PBEsol run on chalcopyrite BeSnAs₂ (110) (I-42d), 11.9 Å thin film finished: conduction band minimum below the vacuum level = 4.6 eV